First-principles data

aqueous cleavage of the Si-O bond of Si(OH)2-O in the ring Si(OH)2O(SiH2O)2 (a cluster model of strained SiO2) by HF with H3O⁺, associative route in 1 M pre-associated etchant with 3 extra explicit solvent waters / r2SCAN-D4/SMD//B3LYP-D4 (remark: this method missed its lab check) / relative Gibbs energy of the pre-reactive complex (25 °C, separated reactants as zero) 24.2 kJ mol⁻¹ / G_rel of the Si–F bond-forming, H-transfer transition state TS1 (25 °C, zero at separated reactants) 60.9 kJ mol⁻¹ / Gibbs free energy of the first intermediate (adduct) relative to the separated reactants at 25 °C 44.4 kJ mol⁻¹ / ΔG(separated reactants → TS2) at 25 °C (H transfer) 46.1 kJ mol⁻¹ / second-intermediate free energy referenced to the free reactants (adduct, 25 °C) 42.7 kJ mol⁻¹ / G_rel of the product complex (25 °C, reference: infinitely separated reactants) -3.8 kJ mol⁻¹
gas-phase unimolecular decomposition of the TiCl3(OSiH3) cation to TiCl2(OSiH3) + Cl⁺ / ωB97M-V//ωB97X-D3(BJ) (remark: not checked against measurements; the ion is at best metastable) / D(0 K) 5.92 eV
gaseous Mg(NMe2)2, name: bis(dimethylamido)magnesium / ωB97M-V//ωB97X-D3(BJ) (remark: not checked against measurements) / VIE 7.48 eV / adiabatic IP 7.22 eV / adiabatic electron affinity EA_ad 0.34 eV / vertical photodetachment energy of the anion 0.92 eV
hydrogenated amorphous silicon carbonitride (a-SiCN:H, 39 at.% H, Si36N22C28H54 cell), one CO2 molecule, at the bottleneck of one simulation cell, centered 1.96 Å from the nearest atom of the unperturbed glass, shortest guest–host contact C···H 2.12 Å / r2SCAN on r2SCAN+rVV10 geometries (remark: not checked against measurements; the glass is a bond-switching model; for the intact gas, which may also react with the glass) / E_a for permeation (highest transition state on the easiest route through the glass vs. the free gas) 0.60 eV / diffusion barrier (highest point on the lowest-barrier path through the glass, relative to the lowest-energy site) 0.66 eV
Ru (P63/mmc, hexagonal), substrate-free layer, 0.41 nm thick, parallel to the (11-20) plane, 3 monolayers / RPBE on rescaled r2SCAN geometries (remark: this method missed its lab check on elements' work functions) / WF 4.26 eV
gas-phase dissociation Hguan → (CH3)2NC(NH)NCH(CH3)2 + iPr, parent molecule: N,N'-diisopropyl-N'',N''-dimethylguanidine / PBE0-D3(BJ)//ωB97X-D3(BJ) (remark: not checked against measurements) / bond dissociation energy at 0 K 3.13 eV
Al3Ti (I4/mmm), free-standing 0.61 nm diameter [001] nanowire, D022 structure, 16 atoms per repeat, as Al12Ti4 / PBEsol on rescaled r2SCAN geometries (remark: partly reconstructed from the ideal cut) / max. site magnetic moment 0.65 Bohr magnetons / algebraically smallest magnetic moment on any atom (largest moment defined as positive) -0.01 Bohr magnetons / sum of local magnetic moments per 16-atom cell 1.75 Bohr magnetons
gas-phase dissociation AlMe2(O2CH) → AlMe2 + O2CH / CCSD(T)//ωB97X-D3(BJ) (remark: not checked against measurements) / bond dissociation energy at 0 K 6.18 eV
α-cristobalite SiO2(101) with 4.9 single silanols per nm², band of the O-H stretch of OH bonded to Hf (the highest in wavenumber of 3 such; one mode per cell) at the reacting site before the step Hf-O-H* + SiCl4 → Hf-O-SiCl3* + HCl (earlier: HfCl4 binds at O-H and loses Cl as HCl, then H2O replaces the grafted group's Cl with OH, releasing HCl (three times)), 1.6 nm² cell / GGA-PBEsol (remark: not checked against measurements) / infrared intensity per cell for polarization perpendicular to the surface 110 km/mol
aqueous [WO(C4H4O5)(OH)2], distorted octahedral, singlet, ligand bound by 1 alcohol O and 2 carboxyl O, protonated at carboxyl O; ligand, in any protonation state: L-malate / ωB97M-V/SMD//B3LYP-D4 with no outer waters / Wiberg bond order from W to the ligand's alcohol O 0.81 / lowest Wiberg bond index (WBI) among the W–carboxyl O bonds 0.17 / maximum bond order (Wiberg) between W and a coordinated carboxyl O 0.50 / Wiberg bond index (WBI) of the W–oxo bond 1.81 / W–OH Wiberg bond index 0.91
amorphous phase of InGaZnO4 (270 K/ps quench), 24 In atoms, sample 4, generated by quenching, no defect introduced / r2SCAN meta-GGA (remark: not checked against measurements; a learned potential made the glass) / mean initial-state ΔE_B(In 1s) for the 11 sites with In–O coordination number 5 (zero at the mean of all In sites) 0.02 eV / mean initial-state ΔE_B(In 1s) for the 12 sites with In–O coordination number 6 (zero at the mean of all In sites) -0.01 eV
Mo(110)/amorphous Al2O3/Mo(110) stack, Mo atom (bonded to 14 Mo at 2.71 to 3.17 Å; 4.4 Å into the electrode from the electrode's outer plane) in a stack / PBEsol ΔSCF on r2SCAN geometries (remark: atoms' shifts narrowly missed their lab check; one small model of the interface; the stack has a lower, rebuilt form) / XPS binding energy of Mo 3d5/2 with respect to the Fermi level, calibrated to a single experimental line 228.14 eV / Mo 3d CLS vs. mean BE inside the electrode 0.01 eV / initial-state (IS) term of the Mo 3d core-level shift (CLS) with the mean line inside the electrode set to zero 0.01 eV / Mo 3d ΔBE (screening contribution, vs. electrode-interior average) 0.00 eV
amorphous ternary oxide containing indium and gallium in a mole ratio of 3 to 1, O atom (bonded to 4 In at 2.06 to 2.20 Å), sample 1, generated by quenching, no defect introduced / HSE06 on r2SCAN geometries (remark: such values missed their lab check; a learned potential made the glass; the sign means little, as η is near 1) / C_Q(¹⁷O) 1.29 MHz
wurtzite-type ZnO, ε = -2% (biaxial), (0001) film, collective wurtzite-to-wurtzite inversion via the layered-hexagonal geometry / r2SCAN+rVV10 / spontaneous polarisation along c, taken as half the switched charge 94.5 μC/cm2 / average displacement of the anions with respect to the cations 1.391 angstrom / anion effective charge Z_eff averaged over its displacement -1.95 e
amorphous InGaZnO_x (In/Ga/Zn molar ratio 3/2/1), O atom (bonded to 3 In; to 4 In without the defect; 3.38 Å from the defect) at an O vacancy holding one H (charge -1; as H on metal; the missing O was bonded to 2 In and 2 Ga; nearest metals In at 2.0 Å, In at 2.3 Å, Ga at 2.3 Å, Ga at 2.3 Å and In at 2.9 Å) / LAK on r2SCAN geometries (remark: such values missed their lab check; a learned potential made the glass; it may ionize in a larger cell; metals trap two of the electrons, and in HSE06 such forms are almost never as stable as charge +1) / C_Q(¹⁷O) 3.70 MHz
Pca21-phase ZrO2 doped with 6.25% Al and 6.25% Ga (cation-site basis) and containing 3.12% compensating O vacancies (O-site basis), fully relaxed, one Zr28Al2Ga2O62 SQS, lowest unconstrained polarization switching pathway found for 32 f.u. / r2SCAN+rVV10 (remark: the polar phase is strongly distorted; the saddle is unconfirmed) / V‡ per cation site 33.12 Å3 / computed band gap (at the transition state) 4.03 eV